Calculated properties

When a single Co adatom on Rh(111) under 1.5% of biaxial compression is calculated with RPBE (remark: not checked against measurements), the hopping barrier along the easiest diffusion direction is 0.141 eV.
When a Ga atom (bonded to 5 O; 3.06 Å from the defect) at interstitial H (charge +1; as a hydroxyl; nearest metals Ga at 2.3 Å, Ga at 2.3 Å, Ga at 2.5 Å, Ga at 2.5 Å and Ga at 3.1 Å) in Ga2O3 in the amorphous phase is calculated with HSE06 on r2SCAN geometries (remark: such values missed their lab check; a learned potential made the glass), the ⁷¹Ga quadrupolar coupling constant C_Q is -19.8 MHz.
We ran r2SCAN+rVV10 on Ca- and Ta-codoped o-Hf0.5Zr0.5O2 (Pca2₁), Ca at 6.25% and Ta at 12.5% of the cation sublattice (stress-free, one quasi-random Hf13Zr13Ta4Ca2O64 cell, single domain, axis 1 the long one and 3 along the polarization as counted from fluorite) (remark: not checked against measurements) and found that its elastic tensor component C44 is 88 GPa, its elastic tensor component C55 is 88 GPa and its elastic tensor component C66 is 126 GPa.
When F_O-V_O in alpha-Al2O3 (net spin 1 μB at charge +2 and 0 μB at charge +1) is calculated with HISS (remark: the pair isn't bound at some charges), the offset ΔQ of the potential energy curve minima for charge states +2 and +1 is 1.99 amu^½ Å and the largest atomic displacement between the +2 and +1 charge states is 0.22 angstrom.
When Zn_Hf near the a-HfO2/a-In3GaZn2O8 interface (2.0 Å into the amorphous HfO2 from interface 1, at a site bonded to 8 O) is calculated with TASK (remark: one site in one model; includes a wider rearrangement of the stack; involves a charge at which the stack's own anions bond to each other; not converged with the cell's size; the same calculation in HSE06 missed its lab check), the effective correlation energy U_eff at charge state +1 is -0.45 eV, the effective correlation energy U_eff at charge state 0 is 0.61 eV and the effective correlation energy U_eff at charge state -1 is -0.19 eV.
When the aqueous half-reaction [Cu(C3H6NO2)(H2O)4]⁺ + e⁻ ⇌ [Cu(C3H6NO2)(H2O)] + 3 H2O (ligand, in any protonation state: β-alaninate) is calculated with ωB97M-V/C-PCM//B3LYP-D4 with no outer waters and a literature proton hydration energy (remark: the same calculation in ωB97M-V/SMD missed its lab check), the standard-state reduction potential referenced to SHE is 0.30 V.
We ran PBEsol ΔSCF on r2SCAN+rVV10 geometries on a Cl atom (bonded to 3 W of the surface) of the adsorbed product of the step HfCl4 → HfCl3* + Cl* on W(110) slab with a p(2×1) array of O adatoms in threefold-coordinated hollows (½ monolayer) (coverage 0.88 per nm²) (remark: not checked against measurements; the product may have lower forms) and found that its Cl 2p3/2 binding energy shift relative to Cl bonded to Hf in gas-phase HfCl4 (work function of the adsorbate-free surface added) is -1.71 eV.
When vanadium at the Si position adjacent to a Si vacancy in 4H-SiC (P63mc) (4H polytype, charge -1, spin 1, on the hexagonal site of Si and the quasi-cubic site of Si, about Cs symmetry, nucleus: C with 3 Si at 1.83 Å, 3.33 Å from the atom with the most spin, mean of 2 alike) is calculated with DFT-HSE06, the smallest-magnitude principal value of the ¹³C hyperfine tensor is 40.7 MHz, the A(¹³C) principal value (second largest in magnitude) is 41.5 MHz, the largest-magnitude principal value of the ¹³C hyperfine tensor is 107 MHz and the part of the ¹³C hyperfine constant a_iso due to core-electron spin polarization is -25.2 MHz.
We ran PBEsol on r2SCAN geometries on a single interstitial La atom in a-MgSiO3 (Fermi level at mid-gap) (remark: not checked against measurements; a learned potential made the glass) and found that its stable charge state q is 3 e.
We ran RPBE on r2SCAN+rVV10 geometries on a polar o-phase (Pca21) Hf0.5Zr0.5O2 (001) layer between two grounded Si-terminated CoSi2 (001) contacts (8 cation planes thick, ordered alloy, fluorite-type CoSi2 strained to fit the film, abrupt single-domain model, polarization counted from cubic fluorite, with 1/2 F added for each outermost cation at its top interface, polarized away from the top interface) (remark: not checked against measurements; the electrode is strained by up to 5.1%; an electrode reconstructed) and found that its electron barrier shift ΔΦe at the upper interface (nonstoichiometric minus stoichiometric) is -0.01 eV.
When the F dopant at the O site of amorphous Ga-Zn-O with cation ratio Ga:Zn = 1:5 is calculated with HSE06 (relaxed in HSE06) (remark: a learned potential made the glass; not checked against measurements; a lower hop is often missed; one hop doesn't show how mobile it is), the σ_site of the lowest single-jump barrier for F migration, charge +1 is 0.42 eV.
We ran harmonic transition-state theory on rev-vdW-DF2 on WO2* dissociation to WO* + O* over O-precovered (12.1 nm⁻²), Si-terminated tetragonal WSi2(112) (1.24 nm² cell) (remark: this method missed its lab check on clean surfaces' barriers; the surface itself rearranges; the layer rearranges into a higher form than its reference, and a lower one may exist; an adsorbed state may be short-lived; may include a further rebuilding of the surface; no saddle, and the path may rise further) and found that its 200 °C forward rate constant, log10(k/s⁻¹) is -9.8, its 300 °C forward rate constant, log10(k/s⁻¹) is -5.9 and its 400 °C forward rate constant, log10(k/s⁻¹) is -3.2.
We ran DFT-r2SCAN on a K_Mo center in tetragonal Mo2N (I41/amd) (remark: not checked against measurements; the host's order may not be its lowest; the perfect host can distort, which makes this less sure; the ideal crystal is unstable in this method) and found that its solution energy of K relative to bulk K and bulk Mo is 2.87 eV.
When an In atom (neighbours O at 2.08, 2.11, 2.13, 2.31 and 2.41 Å; H at 1.94 Å; nearest metal In at 3.12 Å; 1.94 Å from the defect) at an O vacancy holding two H (charge +2; as one H on metal and a hydroxyl; the missing O was bonded to 3 In and 1 Ga; nearest metals In at 2.1 Å, In at 2.2 Å, Ga at 2.4 Å, In at 2.4 Å and Ga at 3.7 Å) in amorphous 3:2:1 indium-gallium-zinc oxide is calculated with HSE06 ΔSCF on r2SCAN geometries (remark: not checked against measurements; a learned potential made the glass; without the cell's charged background, about 0.2 eV higher per unit of positive charge), the indium 3d core-level binding energy minus its mean value in the film without defects is 0.15 eV.
We ran r2SCAN ΔSCF on r2SCAN+rVV10 geometries on a C atom (bonded to H and 2 C, and to 3 Ta of the surface; one of 2 alike) of intact adsorbed HfCp(NMe2)3 on pristine Ta(110) (coverage 0.81 per nm²) (remark: not checked against measurements; partly dissociated, with a bond stretched by over 18%) and found that its core-level C 1s binding-energy shift (relative to C bonded to H, 2 C and Hf in gaseous HfCp(NMe2)3, after adding the adsorbate-free surface's work function) is -0.35 eV, its initial-state part of the C 1s shift (relative to C bonded to H, 2 C and Hf in gaseous HfCp(NMe2)3, after adding the adsorbate-free surface's work function) is 2.31 eV and its final-state (screening) part of the C 1s shift (relative to C bonded to H, 2 C and Hf in gaseous HfCp(NMe2)3, after adding the adsorbate-free surface's work function) is -2.66 eV.
When the etch step (*Si)2(*SiCl)CCl + Cl2(g) → (*Si)2CCl2 + *SiCl2 (Cl2 breaking the C-Si dimer bond; C in place of the reacting Si atom) on (2×1) Si(100) with one chlorine atom chemisorbed on each atom of the surface dimers (1.18 nm² cell) is calculated with r2SCAN+rVV10 (remark: its k-points omit Γ, so the gap may be too wide), the highest occupied level of the slab relative to the vacuum level before reaction is -6.22 eV, the slab LUMO energy vs. vacuum before the reaction step is -4.77 eV, the highest occupied energy level of the slab relative to vacuum after the reaction step and removal of any gaseous product is -6.20 eV and the E_LUMO of the reacted slab (E_vac = 0, any gas product removed) is -4.69 eV.
We ran r2SCAN+rVV10 on Sn-doped polar orthorhombic ZrO2 (Pca2₁) with Sn on 6.25% of cation sites (clamped to the polar phase's (001) plane at 0% biaxial strain, in its own lowest orientation, one quasi-random Zr30Sn2O64 cell) (remark: not checked against measurements) and found that its energy difference from the polar Pca2_1 film, E − E_film(Pca2_1) is 0.0 meV per formula unit.
We ran RPBE//rev-vdW-DF2 on the surface reaction TiBr2_ads → TiBr_ads + Br_ads on C54-type TiSi2(131) terminated by both Si and Ti atoms (axis convention a < b < c) (remark: this method puts whole depositions too far uphill) and found that its reaction energy with each species adsorbed separately is 0.72 eV.
We ran r2SCAN+rVV10 on the reaction O-H* + SiH3(NiPr2) → O-SiH3* + HNiPr2 (first ligand exchange) on Si0.5Ge0.5(100) surface with every dimer capped by OH at Si and H at Ge, on alternating sides of the row (1.22 nm² cell) (remark: one random arrangement of the alloy) and found that its d(H–N) at the TS (bond formed) is 1.09 angstrom, its d(Si–O) at the TS (bond formed) is 2.48 angstrom, its transition-state interatomic distance of the O–H bond broken in the reaction is 1.49 angstrom, its transition-state interatomic distance of the Si–N bond broken in the reaction is 1.85 angstrom and its lower bound on the magnitude of the imaginary frequency at the transition state is 105 1/cm.
When the band of the antisymmetric Hf-O stretch of O bonded to two Hf (one mode per cell) at the reacting site after the step O-H* + Hf(OMe)4 → O-Hf(OMe)3* + MeOH on hydroxylated (-111) surface of monoclinic HfO2 with 2.3 terminal OH/nm² and 2.3 bridging OH/nm² (1.3 nm² cell) is calculated with r2SCAN+rVV10 (remark: the product may have lower forms), the mean internuclear distance r of the bonds taking part in the stretch is 1.927 angstrom, the bond-parallel Cartesian force constant k∥ between the two bonded atoms is 21.3 eV/Å² and the contribution of the assigned motion to the band is 70 %.
When a Co_Y center in cubic Y2O3 (Ia-3) (charge +2, spin 3, on the Y site with 6 O at a mean 2.28 Å, about C1 symmetry, nucleus: O with 4 Y at 2.20 to 2.37 Å, 5.39 Å from the atom with the most spin) is calculated with PBEsol on HSE06 geometries (remark: a lower, rearranged state exists), the ¹⁷O isotropic hyperfine coupling constant is -1.45 MHz, the axial component of the ¹⁷O hyperfine tensor, (A∥ − A_iso)/2 is -2.53 MHz, the nuclear quadrupole coupling constant of ¹⁷O is 1.17 MHz and the spin density integrated over the atom's Voronoi cell is 0.101 electrons.
We ran r2SCAN+rVV10//rev-vdW-DF2 on the surface reaction Mo((CH3)3CN)2(N(CH3)2)2* -> Mo((CH3)3CN)2(CH3NCH2)(N(CH3)2)* + H* on CO/Mo(321) at 5.4 CO per nm² (1.67 nm² cell) (remark: the same calculation in rev-vdW-DF2 missed its lab check on clean surfaces' barriers; the barrier may be far too high, as the path may not begin at the reactant's lowest pose; the clean surface's value is doubtful) and found that its ETS(covered) − ETS(clean), both relative to the gas phase is 2.23 eV.
When hexagonal IrAl3 (P63/mmc) (Na3As-type structure, in shear on (11-20) along [1-100], other stresses relaxed) is calculated with RPBE (remark: not checked against measurements; the crystal gives way abruptly), the engineering shear strain at peak shear stress is 17.5 %.
When the reaction Ni(acac)2* → Ni(CH3C(O)CC(CH3)O)(acac)* + H* on Al/Ni-terminated NiAl(110) precovered with 1.8 CH3CH(CH2)CH3 per nm² (1.64 nm² cell, acac: acetylacetonate) is calculated with rev-vdW-DF2, the d(C–H) at the transition state for the bond being cleaved is 1.60 angstrom, the magnitude of the imaginary frequency at the transition state in the rigid-slab approximation is 844 1/cm, the net charge on the adsorbate at the saddle point (Bader partitioning) is -1.48 e and the zero-point energy correction to the forward activation energy is -0.13 eV.